Simulation summary

We ran r2SCAN+rVV10 on a surface Ru atom (bonded to H and 9 Ru; level with the adsorbate-free surface's top heavy atom) beside reacted SiMe3(OEt) (split into C4H11OSi (on Ru) and CH3 (on Ru)) on pristine ruthenium (0001) substrate (coverage 0.99 per nm²) (remark: other products may be lower) and found that its bond distance R(Ru–H) is 2.05 Å, its smallest bond length d(Ru–Ru) is 2.57 Å and its d_max(Ru–Ru) is 2.73 Å.